| crystal | space group | case | functional | remark | transition level above the valence band top at a hydrostatic volume change of -1.5% (+1/0) [eV] | transition level above the valence band top at -2% biaxial strain in the (001) plane (+1/0) [eV] | transition level above the valence band top at -1% strain under uniaxial stress along [100] in the most favourable orientation (+1/0) [eV] | transition level above the valence band top at +1% strain under uniaxial stress along [100] in the most favourable orientation (+1/0) [eV] |
|---|---|---|---|---|---|---|---|---|
| β-Si3N4 | P63/m | C on N's site next to interstitial O, in its lowest form at each charge | hybrid DFT (HSE06) | the supercell may bias an open shell's anisotropy; its two charges lie on unlike sites or axes; not checked against measurements | 1.066 | 0.583 | 1.152 | 1.360 |